Relaxed structures from a DFT study of Hf on Ga's site near the interface of amorphous Al2O3 on amorphous InGaZnO4

They can include metastable forms and reference structures, such as a clean host or a free molecule. Learned potentials proposed many of the starting structures, and made any amorphous part.

A periodic cell (Al52Ga19HfIn20O158Zn20, charge +1), relaxed in r2SCAN:
270
Lattice="11 0 0 0 11 0 0 0 25.6374" pbc="T T T"
O 7.65 9.522 0.167
O 0.261 9.92 0.227
Hf 8.226 3.672 0.416
In 2.622 4.01 0.519
Zn 6.846 0.158 0.713
Zn 3.504 0.541 0.678
O 5.709 7.396 0.682
O 6.143 3.093 1.127
Ga 5.717 5.562 1.071
In 3.568 7.625 1.098
O 1.4 7.758 1.128
In 9.432 9.082 1.105
O 9.074 5.276 1.248
In 0.024 6.156 1.223
O 3.885 5.473 1.276
O 3.144 2.244 1.622
O 3.345 9.826 1.607
Zn 0.079 2.837 1.708
O 0.449 0.906 1.771
O 9.149 2.572 1.782
Zn 1.459 9.727 1.839
O 0.995 4.448 2.184
O 5.775 0.26 2.327
Ga 5.889 2.067 2.599
O 9.707 7.544 2.572
O 8.842 10.537 2.579
O 6.444 5.575 2.833
Zn 8.524 5.869 3.1
O 4.363 7.711 3.104
Ga 10.414 0.286 3.168
Ga 2.92 2.031 3.433
O 0.467 9.717 3.536
In 4.344 9.885 3.494
Zn 8.93 2.801 3.701
O 1.13 6.695 3.666
O 7.216 1.999 3.869
O 4.675 2.687 3.864
Zn 5.071 4.695 3.991
Ga 1.397 4.853 3.985
Ga 10.827 7.967 3.995
O 2.972 0.361 4.138
O 1.674 2.979 4.344
O 9.407 4.522 4.316
Zn 2.944 7.11 4.296
In 6.09 7.342 4.342
In 7.513 10.889 4.307
O 6.103 9.403 4.479
O 10.16 1.408 4.598
O 3.268 5.169 4.555
O 7.993 6.873 5.006
Zn 1.683 10.191 5.047
O 3.035 8.828 5.148
Ga 5.769 2.396 5.534
O 6.247 4.199 5.522
Zn 0.173 2.885 5.684
O 8.865 10.08 5.691
O 10.731 8.067 5.785
O 0.896 4.877 5.887
O 6.671 0.902 6.047
In 8.324 4.967 6.017
O 5.102 6.796 6.137
In 2.831 4.03 6.378
O 4.166 2.312 6.561
In 8.775 8.218 6.708
In 9.878 0.501 6.795
Zn 0.347 6.488 6.767
O 0.94 10.715 6.759
In 3.951 8.283 6.968
Zn 2.783 0.896 7.107
O 9.742 2.625 7.084
O 1.529 2.514 7.185
Zn 5.679 5.386 7.41
O 9.456 6.239 7.408
O 4.212 10.376 7.352
O 1.837 7.614 7.609
O 7.435 4.43 7.833
O 7.045 8.773 7.813
In 6.426 10.81 7.773
Ga 0.885 9.217 7.876
O 4.019 4.494 8.029
O 8.46 0.398 8.395
Ga 4.402 2.704 8.55
O 10.174 8.898 8.49
In 8.079 2.557 8.561
O 6.062 1.885 8.655
In 0.263 3.071 8.796
O 3.337 1.161 9.105
Zn 8.542 5.53 9.059
O 4.233 8.296 9.085
O 5.954 6.091 9.302
O 1.978 9.729 9.348
Ga 3.894 10.188 9.255
O 10.942 1.065 9.369
Zn 2.274 7.561 9.591
O 9.47 3.846 9.667
In 6.337 8.137 9.683
O 5.692 10.4 9.893
Zn 1.639 0.522 10.021
O 1.683 3.925 10.022
Ga 10.006 7.939 10.097
O 8.335 7.091 10.236
In 9.386 0.195 10.419
O 4.53 3.404 10.396
Ga 4.71 5.27 10.357
O 0.495 6.938 10.399
Zn 6.022 1.356 10.573
O 7.951 1.719 10.666
O 3.208 6.373 10.782
Ga 2.865 3.018 11.194
O 9.759 9.365 11.298
O 2.143 1.4 11.627
In 1.202 5.343 11.629
In 9.164 3.033 11.721
O 3.419 9.342 11.793
O 5.432 5.908 12.04
Zn 7.514 6.362 11.987
Ga 4.237 7.492 11.976
O 5.928 8.448 11.982
O 5.182 1.221 12.269
O 10.991 3.646 12.304
Zn 5.048 10.313 12.331
O 10.078 1.002 12.466
O 8.124 4.645 12.46
O 2.807 4.2 12.581
Ga 0.878 1.264 12.927
Ga 9.811 8.947 13.11
O 8.319 7.777 13.259
Ga 2.295 9.118 13.271
Zn 4.35 4.869 13.433
O 0.55 8.284 13.412
O 3.244 7.361 13.496
O 0.54 5.627 13.647
Ga 5.952 2.021 13.689
O 7.818 2.198 13.751
Ga 6.699 8.453 13.799
O 1.509 10.76 13.813
O 5.879 3.824 14.024
Al 0.049 3.999 14.104
Al 7.731 4.092 14.086
O 6.269 10.21 14.06
O 0.764 2.365 14.361
O 9.518 9.992 14.592
Al 0.637 7.003 14.652
In 9.328 1.104 14.776
O 9.405 3.82 14.872
O 7.444 5.608 15.06
O 3.097 9.26 15.077
O 5.716 7.626 15.231
O 4.112 5.706 15.331
Al 3.627 7.529 15.309
O 5.329 1.462 15.38
Al 1.912 10.473 15.548
O 10.208 7.279 15.631
O 1.968 6.786 15.741
Al 6.19 10.942 15.667
O 3.046 3.39 15.778
Al 5.804 5.723 15.836
O 0.669 4.258 16.006
Al 8.645 6.521 16.04
Al 1.377 2.509 16.072
Al 2.446 5.051 16.06
Al 9.825 9.02 16.095
O 7.83 0.337 16.22
O 2.226 0.993 16.289
O 8.165 8.275 16.337
O 0.485 9.699 16.337
Al 4.583 2.778 16.387
O 10.494 1.886 16.535
Al 9.77 3.588 16.687
O 5.715 4.129 16.779
O 5.527 9.771 16.793
Al 6.499 8.235 16.931
O 8.915 5.179 17.203
O 8.041 2.846 17.259
O 3.949 7.682 17.288
O 6.626 6.409 17.384
Al 7.249 4.371 17.627
O 2.744 10.197 17.743
Al 7.877 1.181 17.77
O 2.5 5.21 17.84
Al 4.188 9.328 17.845
O 4.272 1.96 17.909
O 1.529 2.595 18.042
Al 1.008 9.611 18.042
Al 2.626 1.065 18.127
Al 2.718 6.881 18.316
O 10.31 3.542 18.499
O 1.363 7.967 18.529
O 10.165 9.114 18.468
O 6.46 0.561 18.647
Al 10.859 1.804 18.607
Al 1.149 4.309 18.659
O 6.726 8.523 18.712
O 0.842 0.222 18.81
O 9.289 0.839 18.765
O 0.118 5.761 18.908
Al 7.198 6.816 19.15
Al 9.445 5.072 19.22
Al 10.693 7.463 19.236
O 7.453 4.783 19.341
O 8.939 6.868 19.326
Al 5.089 1.541 19.449
O 4.55 9.377 19.641
Al 9.474 10.304 19.608
Al 6.371 10 19.78
O 3.344 0.914 19.888
O 3.446 6.744 19.938
O 0.43 1.933 20.43
O 5.957 2.864 20.416
O 1.864 4.243 20.363
O 5.949 6.429 20.372
O 7.994 10.152 20.479
Al 0.948 0.219 20.689
Al 4.824 7.789 20.735
Al 6.155 4.675 20.793
O 2.041 9.773 20.823
O 5.603 0.403 20.905
O 9.737 4.721 20.95
Al 3.714 10.48 20.928
O 0.109 7.515 20.964
O 10.432 10.365 21.046
Al 2.938 5.48 21.063
Al 1.249 3.009 21.495
O 6.174 8.811 21.47
Al 6.579 1.759 21.726
O 4.374 4.592 21.666
Al 1.654 8.179 21.748
Al 0.027 5.823 21.776
O 3.588 8.268 21.994
O 1.8 6.283 22.146
Al 7.62 9.56 22.089
O 8.241 2.327 22.273
O 7.171 4.844 22.335
Al 8.891 4.196 22.445
O 0.987 0.47 22.509
O 2.659 2.489 22.529
O 0.349 3.947 22.659
O 3.839 10.95 22.73
Al 10.621 10.21 22.827
Al 4.131 3.371 22.927
O 9.078 9.055 22.947
O 7.101 0.081 23.036
O 5.577 2.322 23.113
O 9.799 6.007 23.054
Al 2.44 0.869 23.299
O 0.766 8.847 23.265
O 5.011 6.502 23.61
Al 4.134 7.969 23.625
Al 8.441 1.258 23.704
Al 6.561 5.819 23.696
Al 5.351 10.869 23.655
Al 9.297 7.483 23.777
O 9.95 0.43 24.121
O 7.582 7.212 24.174
O 5.383 9.18 24.186
O 9.239 3.783 24.279
Al 0.048 3.942 24.363
O 4.095 3.446 24.709
O 2.834 8.12 24.769
O 2.106 0.585 24.964
Al 5.656 2.514 25.02
Al 1.039 8.412 25.012
O 7.503 1.827 25.097
Al 6.583 8.307 25.146
O 5.158 0.754 25.203
O 6.63 4.814 25.181
O 1.022 5.117 25.236
O 10.267 7.655 25.259
O 0.4 2.542 25.367
Al 0.382 0.734 25.482

A periodic cell (Al52Ga19HfIn20O158Zn20, charge +1), relaxed in r2SCAN:
270
Lattice="11 0 0 0 11 0 0 0 25.6374" pbc="T T T"
O 7.682 9.543 0.216
Al 4.621 2.354 0.255
O 0.348 9.938 0.344
Hf 8.04 3.551 0.357
In 2.469 4.257 0.468
Zn 6.917 0.236 0.687
O 5.635 7.569 0.695
O 1.421 7.503 0.895
Ga 5.749 5.763 1.108
In 10.854 6.148 1.083
O 6.06 2.946 1.179
O 8.989 5.203 1.208
In 3.482 7.59 1.203
In 9.457 9.125 1.159
O 3.913 5.504 1.272
O 3.293 2.463 1.468
O 3.365 9.694 1.636
Zn 10.956 2.899 1.654
O 0.454 0.978 1.817
O 9.054 2.61 1.83
Zn 1.619 10.314 1.972
O 0.951 4.495 2.117
O 5.919 0.201 2.393
O 9.747 7.517 2.571
Ga 6.056 1.989 2.729
O 8.877 10.537 2.662
O 6.463 5.613 2.852
Zn 8.543 5.828 3.058
Ga 10.421 0.314 3.237
O 4.426 7.693 3.162
Ga 2.992 2.078 3.276
O 0.499 9.748 3.532
In 4.437 9.882 3.469
Zn 8.995 2.836 3.74
O 1.271 6.747 3.659
O 2.878 0.328 3.789
O 4.727 2.625 3.867
Ga 1.464 4.886 3.909
O 7.316 1.996 4.015
Zn 5.12 4.658 3.977
Ga 10.921 7.969 3.95
O 1.748 2.998 4.229
O 9.427 4.57 4.331
Zn 3.033 7.133 4.403
In 6.123 7.334 4.407
In 7.559 10.854 4.392
O 3.328 5.162 4.53
O 10.222 1.451 4.649
O 6.127 9.393 4.57
Zn 1.736 10.236 5.022
O 8.008 6.889 5.082
O 3.115 8.915 5.16
O 6.252 4.185 5.543
Ga 5.782 2.381 5.599
Zn 0.222 2.911 5.643
O 10.767 8.052 5.747
O 0.936 4.87 5.809
O 8.943 10.118 5.768
In 8.354 4.979 6.041
O 6.631 0.856 6.087
O 5.075 6.79 6.17
In 2.866 4.018 6.329
O 4.152 2.281 6.564
Zn 0.383 6.473 6.716
In 8.823 8.225 6.721
O 1.006 10.718 6.754
In 9.946 0.534 6.894
In 3.992 8.323 6.997
O 9.749 2.664 7.098
Zn 2.767 0.893 7.171
O 1.528 2.53 7.155
Zn 5.68 5.388 7.438
O 9.521 6.234 7.426
O 4.221 10.392 7.42
O 1.875 7.606 7.589
O 7.45 4.459 7.848
O 7.073 8.77 7.846
In 6.429 10.803 7.831
Ga 0.92 9.2 7.854
O 4.014 4.481 8.011
O 8.45 0.414 8.424
O 10.207 8.905 8.479
In 8.073 2.577 8.575
Ga 4.388 2.709 8.56
O 6.055 1.907 8.664
In 0.262 3.09 8.776
O 3.319 1.181 9.136
Zn 8.591 5.536 9.069
O 4.247 8.293 9.12
O 10.927 1.046 9.28
O 5.95 6.078 9.328
Ga 3.89 10.177 9.321
O 1.977 9.722 9.352
Zn 2.284 7.529 9.578
O 9.48 3.846 9.684
In 6.354 8.119 9.704
O 5.686 10.417 9.943
Zn 1.606 0.516 10.008
O 1.674 3.921 10.021
Ga 10.024 7.949 10.094
O 8.355 7.089 10.242
In 9.383 0.208 10.423
O 4.521 3.4 10.408
Ga 4.716 5.26 10.389
O 0.504 6.933 10.391
Zn 6.008 1.395 10.592
O 7.94 1.737 10.673
O 3.206 6.356 10.789
Ga 2.848 3.003 11.191
O 9.758 9.368 11.294
O 2.11 1.39 11.613
In 1.195 5.337 11.636
In 9.162 3.033 11.729
O 3.424 9.338 11.786
Zn 7.523 6.36 11.997
Ga 4.234 7.484 11.977
O 5.931 8.428 11.984
O 5.425 5.898 12.065
O 5.164 1.219 12.281
O 10.991 3.632 12.312
Zn 5.066 10.305 12.316
O 10.074 0.989 12.425
O 8.111 4.636 12.465
O 2.789 4.179 12.586
Ga 0.861 1.248 12.926
Ga 9.802 8.952 13.114
O 8.315 7.776 13.262
Ga 2.29 9.107 13.262
Zn 4.332 4.847 13.438
O 0.537 8.279 13.408
O 3.226 7.351 13.486
O 0.505 5.622 13.643
Ga 5.941 2.003 13.704
O 7.81 2.181 13.756
Ga 6.691 8.437 13.811
O 1.507 10.749 13.805
O 5.866 3.807 14.029
Al 0.029 3.99 14.113
Al 7.714 4.079 14.089
O 6.256 10.194 14.061
O 0.705 2.331 14.37
Al 0.612 6.998 14.65
O 9.507 9.987 14.605
In 9.31 1.094 14.798
O 9.383 3.812 14.878
O 7.424 5.597 15.054
O 3.091 9.243 15.069
O 5.69 7.602 15.226
O 4.089 5.686 15.325
Al 3.606 7.509 15.304
O 5.306 1.441 15.388
Al 1.906 10.455 15.543
O 10.187 7.265 15.639
O 1.948 6.769 15.728
Al 6.166 10.918 15.671
O 3.021 3.373 15.772
Al 5.781 5.696 15.83
O 0.65 4.245 15.991
Al 8.624 6.505 16.039
Al 1.352 2.496 16.073
Al 2.422 5.037 16.058
Al 9.805 9.004 16.122
O 7.805 0.32 16.22
O 2.202 0.979 16.281
O 8.133 8.256 16.324
O 0.481 9.671 16.316
Al 4.552 2.756 16.392
O 10.466 1.877 16.549
Al 9.736 3.578 16.695
O 5.686 4.105 16.777
O 5.501 9.74 16.788
Al 6.472 8.204 16.926
O 8.886 5.164 17.204
O 8.011 2.833 17.259
O 3.92 7.648 17.294
O 6.598 6.377 17.38
Al 7.215 4.357 17.634
O 2.724 10.174 17.72
Al 7.841 1.167 17.768
O 2.47 5.191 17.838
Al 4.162 9.295 17.836
O 4.234 1.94 17.913
O 1.502 2.583 18.034
Al 0.995 9.583 18.021
Al 2.592 1.041 18.12
Al 2.695 6.852 18.339
O 10.13 9.088 18.41
O 10.279 3.529 18.505
O 1.337 7.943 18.529
O 6.423 0.538 18.628
Al 10.825 1.786 18.588
Al 1.124 4.29 18.668
O 6.689 8.487 18.702
O 0.819 0.202 18.772
O 9.257 0.816 18.751
O 0.089 5.739 18.916
Al 9.411 5.059 19.226
Al 7.166 6.785 19.152
Al 10.666 7.441 19.232
O 7.425 4.769 19.348
O 8.909 6.86 19.314
Al 5.051 1.504 19.447
O 4.512 9.331 19.629
Al 9.435 10.268 19.57
Al 6.334 9.961 19.763
O 3.307 0.87 19.886
O 3.403 6.702 19.971
O 0.398 1.908 20.398
O 5.944 2.835 20.393
O 1.845 4.22 20.367
O 5.902 6.391 20.363
O 7.962 10.113 20.445
Al 0.925 0.19 20.641
Al 4.792 7.757 20.73
Al 6.108 4.649 20.817
O 2 9.728 20.791
O 5.578 0.337 20.876
Al 3.676 10.426 20.932
O 9.656 4.745 20.967
O 0.079 7.491 20.964
O 10.412 10.322 20.991
Al 2.913 5.437 21.114
Al 1.202 2.984 21.477
O 6.152 8.762 21.456
Al 6.598 1.707 21.669
O 4.361 4.55 21.731
Al 1.629 8.146 21.74
Al 10.97 5.814 21.804
O 3.564 8.279 21.983
Al 7.584 9.545 22.07
O 1.76 6.261 22.171
O 8.213 2.338 22.269
O 0.953 0.441 22.447
Al 8.795 4.195 22.448
O 7.073 4.848 22.395
O 2.611 2.482 22.505
O 0.27 3.905 22.626
O 3.774 10.912 22.734
Al 10.605 10.16 22.772
Al 4.15 3.249 22.94
O 9.06 9.04 22.894
O 7.159 0.105 22.966
O 5.429 2.024 22.979
O 9.751 6.016 23.088
Al 2.383 0.872 23.237
O 0.758 8.821 23.273
Al 5.378 0.212 23.555
Al 4.183 8.164 23.611
Al 8.482 1.226 23.695
O 4.952 6.633 23.695
Al 6.477 5.863 23.763
Al 9.233 7.503 23.78
O 10 0.357 24.08
O 7.513 7.277 24.165
O 5.425 9.393 24.154
O 9.123 3.764 24.252
Al 10.919 3.879 24.314
O 3.928 3.454 24.7
O 2.926 8.558 24.808
O 2.091 0.601 24.924
Al 1.021 8.465 25.043
O 0.859 5.108 25.121
Al 6.562 8.426 25.139
O 7.756 1.626 25.225
O 5.005 0.726 25.276
O 0.291 2.509 25.346
O 6.604 4.947 25.303
O 10.188 7.753 25.257
Al 0.355 0.718 25.431
Zn 3.531 10.399 25.496

A periodic cell (Al52Ga19HfIn20O158Zn20, charge +1), relaxed in HSE06:
270
Lattice="11 0 0 0 11 0 0 0 25.6374" pbc="T T T"
O 7.643 9.501 0.158
O 0.228 9.901 0.211
Hf 8.211 3.659 0.396
In 2.644 4.016 0.507
O 5.684 7.426 0.646
Zn 6.786 0.115 0.665
Zn 3.495 0.534 0.663
O 6.148 3.064 1.103
Ga 5.712 5.606 1.056
In 3.553 7.638 1.07
O 1.387 7.733 1.095
In 9.413 9.057 1.097
O 9.079 5.26 1.219
O 3.882 5.494 1.24
In 0.018 6.13 1.186
O 3.115 2.249 1.605
O 3.314 9.809 1.589
O 0.427 0.886 1.749
Zn 0.073 2.826 1.671
O 9.136 2.58 1.77
Zn 1.432 9.719 1.812
O 5.682 0.262 2.243
O 0.986 4.44 2.177
O 9.716 7.522 2.549
Ga 5.887 2.037 2.573
O 8.848 10.488 2.602
O 6.431 5.599 2.814
Zn 8.517 5.851 3.071
O 4.369 7.719 3.08
Ga 10.411 0.27 3.156
Ga 2.929 2.021 3.417
O 0.468 9.703 3.524
In 4.339 9.885 3.454
Zn 8.908 2.772 3.692
O 1.148 6.688 3.658
O 7.206 1.924 3.842
O 4.685 2.668 3.84
Zn 5.085 4.676 3.981
Ga 1.418 4.846 3.967
Ga 10.837 7.949 3.965
O 2.971 0.346 4.107
O 1.7 2.974 4.343
O 9.34 4.504 4.313
Zn 2.959 7.103 4.272
In 6.081 7.363 4.335
In 7.545 10.865 4.34
O 6.11 9.419 4.408
O 3.281 5.159 4.546
O 10.161 1.398 4.58
O 7.967 6.889 5.006
Zn 1.69 10.169 5.031
O 3.051 8.816 5.139
Ga 5.767 2.369 5.522
O 6.254 4.166 5.498
Zn 0.177 2.874 5.676
O 10.714 8.044 5.75
O 8.869 10.078 5.734
O 0.904 4.864 5.86
In 8.283 4.993 5.996
O 6.691 0.898 6.062
O 5.117 6.811 6.134
In 2.831 3.997 6.345
O 4.173 2.289 6.545
Zn 0.349 6.48 6.733
In 8.787 8.205 6.707
In 9.893 0.482 6.82
O 0.944 10.696 6.753
In 3.943 8.279 6.955
Zn 2.795 0.892 7.105
O 9.768 2.579 7.103
O 1.532 2.51 7.184
O 4.236 10.364 7.328
Zn 5.662 5.388 7.423
O 9.452 6.233 7.381
O 1.838 7.614 7.603
O 7.44 4.426 7.814
O 7.08 8.776 7.83
In 6.461 10.805 7.781
Ga 0.901 9.214 7.886
O 4.013 4.466 7.981
O 8.481 0.403 8.419
Ga 4.414 2.702 8.543
O 10.196 8.878 8.489
In 8.087 2.555 8.553
O 6.078 1.892 8.667
In 0.269 3.036 8.799
Zn 8.568 5.519 9.036
O 3.354 1.152 9.094
O 4.245 8.296 9.059
Ga 3.919 10.187 9.211
O 5.939 6.083 9.317
O 2.009 9.726 9.341
O 10.969 1.048 9.409
Zn 2.28 7.556 9.588
O 9.472 3.824 9.652
In 6.33 8.123 9.667
O 5.702 10.39 9.867
Zn 1.675 0.505 10.047
O 1.653 3.922 10.028
Ga 10.007 7.94 10.1
O 8.344 7.077 10.228
In 9.407 0.208 10.446
O 4.503 3.417 10.379
Ga 4.714 5.273 10.397
O 0.496 6.944 10.42
Zn 6.051 1.325 10.575
O 7.977 1.714 10.679
O 3.221 6.391 10.788
Ga 2.846 3.028 11.187
O 9.754 9.367 11.302
O 2.141 1.412 11.648
In 1.193 5.345 11.635
In 9.165 3.046 11.717
O 3.402 9.334 11.844
Zn 7.519 6.352 11.985
Ga 4.227 7.497 11.999
O 5.912 8.446 11.982
O 5.428 5.912 12.061
O 5.215 1.212 12.275
O 10.964 3.682 12.306
Zn 5.019 10.313 12.371
O 10.091 1.016 12.503
O 8.099 4.623 12.463
O 2.811 4.224 12.554
Ga 0.893 1.249 12.963
Ga 9.799 8.929 13.111
O 8.299 7.779 13.251
Ga 2.281 9.1 13.311
Zn 4.341 4.867 13.45
O 0.534 8.274 13.437
O 3.243 7.348 13.521
Ga 5.948 2.018 13.708
O 0.567 5.619 13.662
O 7.809 2.191 13.781
Ga 6.68 8.442 13.8
O 1.504 10.746 13.851
O 5.871 3.817 14.039
Al 0.048 4.001 14.104
Al 7.728 4.079 14.095
O 6.246 10.192 14.08
O 0.819 2.404 14.348
O 9.502 9.98 14.587
Al 0.63 6.988 14.672
In 9.298 1.084 14.783
O 9.408 3.829 14.868
O 7.438 5.591 15.071
O 3.077 9.235 15.103
O 5.714 7.607 15.236
Al 3.616 7.507 15.329
O 5.315 1.451 15.391
O 4.104 5.692 15.351
O 10.184 7.258 15.627
Al 1.902 10.45 15.592
Al 6.171 10.929 15.681
O 3.042 3.383 15.8
Al 5.798 5.7 15.842
O 1.957 6.768 15.764
O 0.659 4.249 16.03
Al 1.371 2.504 16.072
Al 2.435 5.036 16.078
Al 8.623 6.506 16.064
Al 9.809 8.998 16.072
O 7.811 0.323 16.223
O 2.21 0.984 16.299
Al 4.573 2.764 16.405
O 8.157 8.264 16.35
O 0.456 9.677 16.353
O 10.48 1.874 16.495
Al 9.773 3.577 16.679
O 5.71 4.111 16.791
O 5.512 9.752 16.799
Al 6.485 8.217 16.932
O 8.91 5.158 17.21
O 8.039 2.83 17.255
O 3.94 7.663 17.295
O 6.632 6.391 17.379
Al 7.249 4.35 17.627
O 2.716 10.173 17.723
Al 7.867 1.168 17.77
Al 4.167 9.311 17.838
O 4.254 1.939 17.919
O 2.487 5.195 17.854
O 1.511 2.578 18.045
Al 2.606 1.047 18.129
Al 0.981 9.585 18.059
Al 2.706 6.865 18.319
O 10.301 3.523 18.494
O 1.35 7.943 18.538
O 10.164 9.092 18.502
O 6.449 0.548 18.644
Al 10.853 1.792 18.613
Al 1.132 4.292 18.657
O 6.698 8.495 18.712
O 0.83 0.208 18.81
O 9.286 0.824 18.751
O 0.104 5.74 18.921
Al 7.187 6.793 19.147
Al 9.432 5.053 19.219
Al 10.677 7.441 19.247
O 7.438 4.764 19.34
O 8.925 6.845 19.321
Al 5.073 1.512 19.453
O 4.53 9.363 19.629
Al 9.466 10.296 19.605
Al 6.354 9.98 19.775
O 3.331 0.875 19.883
O 3.445 6.727 19.936
O 0.426 1.921 20.428
O 5.936 2.848 20.41
O 1.859 4.228 20.359
O 5.94 6.409 20.37
O 7.982 10.135 20.457
Al 0.93 0.206 20.688
Al 4.819 7.774 20.721
Al 6.139 4.657 20.79
O 2.003 9.747 20.807
O 5.599 0.387 20.902
O 9.72 4.7 20.948
Al 3.678 10.433 20.921
O 0.086 7.491 20.971
O 10.408 10.372 21.047
Al 2.93 5.466 21.057
O 6.167 8.803 21.443
Al 1.246 2.998 21.488
Al 6.575 1.745 21.706
O 4.36 4.574 21.668
Al 1.629 8.16 21.739
Al 0.018 5.796 21.771
O 3.579 8.281 21.968
O 1.793 6.279 22.13
Al 7.611 9.553 22.068
O 8.224 2.326 22.251
O 7.145 4.831 22.337
Al 8.866 4.197 22.44
O 0.974 0.452 22.501
O 2.645 2.471 22.528
O 0.36 3.951 22.646
O 3.812 10.935 22.706
Al 10.602 10.197 22.82
Al 4.124 3.342 22.912
O 9.063 9.042 22.927
O 7.104 0.077 23.007
O 9.782 5.99 23.041
O 5.555 2.275 23.093
Al 2.423 0.85 23.29
O 0.744 8.831 23.253
O 5.008 6.53 23.59
Al 4.126 7.992 23.603
Al 5.343 10.891 23.596
Al 8.434 1.26 23.678
Al 6.543 5.822 23.69
Al 9.29 7.472 23.755
O 9.93 0.416 24.098
O 7.574 7.21 24.148
O 5.384 9.2 24.143
O 9.229 3.764 24.254
Al 0.038 3.913 24.343
O 4.105 3.437 24.691
O 2.824 8.131 24.746
O 2.086 0.568 24.952
Al 5.65 2.487 25.004
Al 1.022 8.403 24.996
O 7.487 1.827 25.061
Al 6.571 8.311 25.102
O 5.138 0.74 25.164
O 6.627 4.841 25.191
O 1.023 5.065 25.231
O 10.254 7.64 25.241
O 0.358 2.509 25.34
Al 0.359 0.713 25.463
